First-principles data

in-plane C diffusion at the Ir(111)/TiN(111) coincidence interface (Ti-terminated TiN) (16:13 supercell match, relative rotation 13.9°, with the strain (0.8% and 0.8%) applied to TiN) was studied in r²SCAN (remark: this method missed its lab check; an idealized interface), where its C interstitial migration barrier along [1̄01] equals 2.74 eV and its C interstitial migration barrier along [12̄1] equals 2.74 eV. C diffusion along the Σ3 (111)[1-10] symmetric tilt grain boundary in fcc Ir was studied in r²SCAN (remark: this method missed its lab check), where its C interstitial migration barrier along [11̄0] equals 1.20 eV and its C interstitial migration barrier along [112̄] equals 1.20 eV. Within RPBE+D4, carbon diffusion in the Mo lattice (remark: the same calculation in r2SCAN missed its lab check) is found to have a hopping barrier of interstitial C of 1.30 eV. Within RPBE, carbon diffusion in the W lattice (remark: the same calculation in r2SCAN missed its lab check) is found to have a hopping barrier of interstitial C of 1.48 eV. Within r²SCAN+rVV10, carbon diffusion in the Rh lattice (remark: the same calculation in r2SCAN missed its lab check) is found to have a hopping barrier of interstitial C of 1.68 eV.